{"formula": "vitreous GeSe", "case": "reaction Ge-Ge + H2 → Ge-H + H-Ge of one molecule with one Ge-Ge bond, product, at a typical 2.72 Å Ge–Ge bond, attacked Ge bonded to 2 Se and 1 Ge, leaving Ge to 2 Se and 2 Ge at 114°, 115° and 127° to the bond", "xc": "r2SCAN+rVV10", "remark": "a learned potential made the glass", "attacked germanium to leaving germanium distance [Å]": 3.53, "Ge–H distance (attacked atom to the molecule's attacking atom) [Å]": 1.68, "distance between the attacking H of the molecule and the transferred H [Å]": 2.38, "Ge(leaving)–H(transferred) distance [Å]": 1.57}